Formula; Space group; System; Method; Remark; Result
SnCl2 + Br⁺ + 2e⁻ channel in the electron ionization of gas-phase SnCl2Br; -; -; CCSD(T)//ωB97X-D3(BJ); not checked against measurements; thermodynamic energy threshold E_thr at 0 K 12.93 eV
(0001) surface of GaN with hydrogen coverage outside the reaction site and a single aluminum atom in the nearest like top-layer position not bonded to that site; -; "reaction NH3(g) + CH3* → NH2* + CH4(g) (exchange with a surface group; the molecule's H atom bonds to the surface group's C atom, and the rest of the molecule stays on the surface) at a surface Ga atom, θ_H = 0.75 ML, neighbouring Ga site occupied by H, cell area 1.05 nm²"; HSE06-D3(BJ)//r²SCAN+rVV10; not checked against measurements; "ΔE‡ (from the adsorbed state) 1.60 eV; transition state energy with respect to the isolated reactants -0.41 eV; reverse activation energy from the adsorbed products 0.22 eV"
the aqueous oxidation of the Si-Si bond of SiHF-Si on an edge of a ten-atom cage cut from silicon and capped with H, as on a (100) face (a cluster model of silicon) by HO2⁻; -; 3 further explicit waters, etchant at 1 mol/L, multistep oxidation; ωB97M-V/SMD//B3LYP-D4; "this method missed its lab check; no saddle was found, so a constrained structure stands in for it"; Gibbs energy of activation Δ‡G for TS1 measured from the isolated reactants (formation of the Si-O bond, 25 °C) 22.3 kJ mol⁻¹
second intermediate in the aqueous cleavage of the Ge-O bond of Ge(OH)3-OSi(OH)3 (a cluster model of SiGe's oxide) by HF; -; "3 further explicit waters, etchant at 1 mol/L, associative path; at this point: adduct"; B3LYP-D4/C-PCM; -; "length of the Ge–O bond to the leaving group 2.042 Å; new Ge–F bond length 1.826 Å; angle of the new bond relative to the bond to the leaving group 179 °"
Y in place of Al at the 180° domain wall on (11-20) in wurtzite AlN; -; the armchair inversion boundary, charge 0, one defect per 107 Å² of wall; HSE06 on r²SCAN+rVV10 geometries; not checked against measurements; "defect–domain-wall binding energy (positive = attractive) 0.031 eV; abs(E_domain 1 − E_domain 2) of the defect 0.000 eV"
gas-phase reaction Hf(nBu)(NMe2)3 → HfH(NMe2)3 + C4H8; -; C4H8: 1-butene; transition-state theory on PBE0-D3(BJ); not checked against measurements; "decadic logarithm of k∞ in s⁻¹ at a temperature of 200 °C -2.4; decadic logarithm of k∞ in s⁻¹ at a temperature of 300 °C 0.2; decadic logarithm of k∞ in s⁻¹ at a temperature of 400 °C 2.1"
gas-phase dissociation i-C3F7⁻ → CF3CCF3 + F⁻; -; parent molecule: heptafluoroisopropyl radical; ωB97M-V//ωB97X-D3(BJ); not checked against measurements; ΔE of dissociation at 0 K 4.44 eV
S-doped InAs (F-43m, 6.25% of As sites substituted, 1.1×10²¹ cm⁻³); -; ordered doping with neutral centers, lattice parameters constrained to undoped r2SCAN+rVV10 values, excluding spin-orbit coupling; r2SCAN; not checked against measurements; "doping-induced valence band edge shift (aligned at the host cores) -0.133 eV; Bloch character retained by the valence band edge 95 %; percentage contribution of sulfur to the valence band maximum (VBM) 2.3 %; CBM energy of the doped crystal relative to the pristine CBM, after alignment at the host cores -0.180 eV; remaining spectral weight at the bottom of the conduction band 98 %; S contribution to the conduction band minimum 2.5 %"
the reaction TaCp(CO)4* → TaCp(CO)3* + CO* on Si-terminated TaSi2(10-12); -; -; harmonic transition-state theory on optB88-vdW//rev-vdW-DF2; "the same calculation in rev-vdW-DF2 missed its lab check on barriers; the surface itself rearranges; no saddle, and the path may rise further"; "200 °C forward rate constant, log10(k/s⁻¹) 8.8; 300 °C forward rate constant, log10(k/s⁻¹) 9.3; 400 °C forward rate constant, log10(k/s⁻¹) 9.7; common logarithm of the rate constant of the back reaction in s⁻¹ per site, at 300 °C and unit coverages -5.3"
amorphous oxide with a metal composition of In:Ga:Zn = 5:1:6; -; Zn atom (bonded to 4 O at 1.93 to 2.11 Å), non-defective cell, melt-quench realization 2; LAK on r²SCAN geometries; "such values missed their lab check; a learned potential made the glass"; ⁶⁷Zn C_Q -21.9 MHz
wurtzite AlN with B on 12.5% of the cation sites and Y on 12.5% of the cation sites; -; stress-free, one quasi-random Al36B6Y6N48 cell; r2SCAN; not checked against measurements; "cell parameter a 3.168 Å; c 4.999 Å"
tetragonal CaAl4; I4/mmm; Al excess of 0.2 at.%; RPBE + transition-state theory with r²SCAN vibrations; "the same calculation in r2SCAN missed its lab check on diffusion in compounds; a lower path may exist"; "Ea of the formula-unit net-transport diffusivity (not tracer) at 300 °C, ∥ c 4.90 eV; base-10 logarithm of the formula-unit diffusion coefficient for net, non-tracer transport parallel to c, in cm²/s, at 100 °C -59.6; base-10 logarithm of the formula-unit diffusion coefficient for net, non-tracer transport parallel to c, in cm²/s, at 300 °C -36.5; base-10 logarithm of the formula-unit diffusion coefficient for net, non-tracer transport parallel to c, in cm²/s, at 400 °C -30.1"
O-vacancy defect in low-density a-InGaZnO4 (5.53 g cm⁻³); -; 168-atom model no. 1; HSE06 (relaxed in HSE06) + transition-state theory with r²SCAN prefactors; "a learned potential made the glass; not checked against measurements"; "log10(D [cm²/s]) (q = +2, T = 100 °C) -21.3; log10(D [cm²/s]) (q = +2, T = 200 °C) -17.1; log10(D [cm²/s]) (q = +2, T = 300 °C) -14.4; log10(D [cm²/s]) (q = +2, T = 400 °C) -12.5"
gas-phase dissociation MePO3H2⁺ → PO(OH)2⁺ + CH3; -; parent molecule: methylphosphonic acid; ωB97M-V//ωB97X-D3(BJ); not checked against measurements; ΔE of dissociation at 0 K 1.90 eV
zircon (ZrSiO4); -; Nb on the Si site; r²SCAN with HSE06 band edges; "less sure for a partly filled d or f shell; the host's gap may be too narrow; this method missed its lab check"; "(0/+1) level relative to the valence band maximum 4.81 eV; donor ionization energy (0/+1) 1.63 eV; acceptor ionization energy (−1/0) 5.62 eV; (−1/0) level's depth below the conduction band minimum 0.83 eV"
amorphous SiO2 film surface with an areal OH density of 4.1/nm²; -; "Mo(CO)6 adsorbed on a full inhibitor layer of trimethoxy(propyl)silane (bound by Si(nPr)(OMe)3 + H* → SiC5H13O2* + CH4O; 2.8 per nm²), less one molecule per cell,, A = 1.45 nm² per cell"; optB88-vdW//r²SCAN+rVV10; "not checked against measurements; one patch of a glass that a learned potential made; the slab has a lower form"; molecular adsorption energy (negative if bound) -0.93 eV
tetragonal Hf2Si; I4/mcm; random substitution of silicon by hafnium, 6.2 defects per 100 lattice sites, i.e. 19% of the Si sublattice, static lattice, directionally averaged; r²SCAN + Kubo-Greenwood on PBEsol geometries; not checked against measurements; "residual resistivity ρ0 186 μΩ·cm; ratio of residual resistivity ρ0 to defect content 30 μΩ cm per % of sites"
BH2OC(CH3)(CHC(CH3)(O))/Ru(10-15); -; -; rev-vdW-DF2; -; "vibrational zero-point energy change accompanying adsorption -0.15 eV; net adsorbate charge (Bader partitioning of the electron density) -0.87 e; work function shift on adsorption at 1 adsorbate per 1.35 nm² -0.22 eV; highest harmonic wavenumber of the adsorbate 3039 1/cm"
the gas-phase reaction Zn(C2H5)Br → ZnHBr + C2H4; -; -; r²SCAN+rVV10//PBE0-D3(BJ); the same calculation in ωB97M-V missed its lab check on main-group barriers; ΔH‡(298 K), single step 199.0 kJ mol⁻¹
interstitial H2 in an amorphous In–Ga–Zn oxide with atomic ratio In:Ga:Zn = 3:1:1; -; mean over sites beside voids; HSE06 (relaxed in HSE06) + transition-state theory with r²SCAN prefactors; "a learned potential made the glass; not checked against measurements"; "log10 of the lowest-barrier hop rate per second for H2 migration, charge 0, at 100 °C -2.8; log10 of the lowest-barrier hop rate per second for H2 migration, charge 0, at 250 °C 1.5; log10 of the lowest-barrier hop rate per second for H2 migration, charge 0, at 400 °C 3.8"
free-standing (0001) film of 6 cation layers cut from hexagonal (P-3m1) La2O3; -; indexing cell: 3.9 × 3.9 × 6.1 Å, adsorbates: none; PBEsol on r²SCAN+rVV10 geometries; not checked against measurements; "surface formation energy (mean of both faces) 0.8 J/m^2; energy relative to the bulk hexagonal (P-3m1) phase 220.2 meV per cation; size of the vacuum-level shift from one face to the other 0.00 eV"
amorphous In-Ga-Zn oxide (In:Ga:Zn = 5:1:3); -; "Zn atom (bonded to 5 O; to 4 O without the defect; 2.41 Å from the defect) at interstitial H (charge -1; as a hydroxyl; nearest metals Zn at 2.4 Å, In at 2.6 Å, In at 2.7 Å, In at 2.7 Å and In at 2.8 Å)"; r2SCAN; "not checked against measurements; a learned potential made the glass; it may ionize in a larger cell; metals trap two of the electrons, and in HSE06 such forms are almost never as stable as charge +1; without the cell's charged background, about 0.2 eV higher per unit of positive charge; with the core hole its sign may differ"; "initial-state contribution to the Zn 1s binding energy shift from the average over Zn atoms in the defect-free film -0.06 eV; ΔEB(Zn 1s, initial state) with respect to the same site in the defect-free cell -0.47 eV"
surface decomposition of CH3OH* to CH2OH* + H* on the Si termination of Mo5Si3(110); -; -; r²SCAN+rVV10//rev-vdW-DF2; the same calculation in rev-vdW-DF2 missed its lab check; "forward barrier Ea,fwd, referenced to the adsorbed reactant 1.03 eV; ETS relative to the gas-phase reactant 0.26 eV"
(2×1)-reconstructed Si(100) carrying one F on every dimer atom; -; etch step (*Si)2(*SiF)Si• + IF5(g) → (*Si)2(*SiF)SiF + IF4(g) (the dangling bond taking F from IF5), surface area of 1.18 nm² per cell; transition-state theory on r²SCAN+rVV10; "this method missed its lab check on barriers; semilocal DFT tends to lower or remove radicals' barriers"; "log10 of the pseudo-first-order rate constant in s⁻¹ per free site, from the gas at 1 Torr and 250 °C 4.0; log10 of the pseudo-first-order rate constant in s⁻¹ per free site, from the gas at 1 Torr and 600 °C 3.3; log10(k/s⁻¹) from the adsorbed state at 25 °C 8.4; log10(k/s⁻¹) from the adsorbed state at 250 °C 10.5; log10(k/s⁻¹) from the adsorbed state at 600 °C 11.5"
gas-phase dissociative ionization e⁻ + CF3CF=CHF → CF3CFCH⁺ (rearranged) + F + 2 e⁻; -; parent molecule: (Z)-1,2,3,3,3-pentafluoropropene; CCSD(T)//ωB97X-D3(BJ); -; thermodynamic energy threshold E_thr at 0 K 13.15 eV
cubic InLi; Fd-3m; r2SCAN-relaxed structure; r²SCAN+SOC; the lattice has imaginary phonons at 295 K in one or more functionals; "areal ballistic conductance for transport normal to the (001) plane 0.150 ×10¹⁵ S/m²; areal ballistic conductance for transport normal to the (110) plane 0.151 ×10¹⁵ S/m²; areal ballistic conductance for transport normal to the (111) plane 0.148 ×10¹⁵ S/m²"
amorphous oxide with a metal composition of In:Ga:Zn = 2:2:1; -; Ga atom (bonded to 5 O at 1.87 to 2.12 Å), non-defective cell, melt-quench realization 6; LAK on r²SCAN geometries; "such values missed their lab check; a learned potential made the glass"; NQCC C_Q for Ga-71 16.2 MHz
dissociation of adsorbed ZnI2 into adsorbed ZnI and I on Mo(110); -; -; harmonic transition-state theory on r²SCAN+rVV10//rev-vdW-DF2; "the same calculation in rev-vdW-DF2 missed its lab check on barriers; a bond is so stretched that an adsorbate may be little more than its pieces; the barrier may be far too high, as the path may not begin at the reactant's lowest pose; the path may not begin at the reactant's pose; no saddle, as the path falls straight to the products"; "200 °C forward rate constant, log10(k/s⁻¹) 4.4; 300 °C forward rate constant, log10(k/s⁻¹) 5.8; 400 °C forward rate constant, log10(k/s⁻¹) 6.7; common logarithm of the rate constant of the back reaction in s⁻¹ per site, at 300 °C and unit coverages 2.2"
CCl2I + H⁺ + 2e⁻ channel in the electron ionization of gas-phase CHCl2I; -; -; CCSD(T)//ωB97X-D3(BJ); -; thermodynamic energy threshold E_thr at 0 K 17.52 eV
gas-phase dissociative electron attachment e⁻ + n-C3F7OCF=CF2 → CF2OCFCF2 + C2F5⁻; -; parent molecule: perfluoro(propyl vinyl ether); r²SCAN-D4//ωB97X-D3(BJ); not checked against measurements; thermodynamic energy threshold E_thr at 0 K 1.91 eV
polar orthorhombic (Pca21) ZrO2 with Al on 3.12% of the cation sites and F on 1.56% of the anion sites; -; stress-free, one quasi-random Zr31AlO63F cell, uniform polarization reversal through the tetragonal structure; HSE06 on r²SCAN+rVV10 geometries; not checked against measurements; polarization reversal barrier 36.1 meV per formula unit
acid dissociation equilibrium [Co(NH3)(H2O)5]³⁺ ⇌ [Co(NH3)(OH)(H2O)4]²⁺ + H⁺ in water; -; -; r²SCAN-D4/SMD//B3LYP-D4 with no outer waters and a literature proton hydration energy; "the same calculation in ωB97M-V/SMD missed its lab check; the method's mean absolute error on like measurements is 4.0 log units"; pKa (25 °C) -5.6